{"compound": "trigonal WMoSe2S2", "space_group": "P-3m1", "method": "r2SCAN+rVV10 shifted to the HSE06 gap", "refractive index at 589 nm (across c)": 4.99, "refractive index at 589 nm (along c)": 3.24}
{"compound": "trigonal SrTiIrO6", "space_group": "P312", "method": "r2SCAN shifted to the HSE06 gap", "refractive index at 589 nm (across c)": 3.00, "refractive index at 589 nm (along c)": 2.46}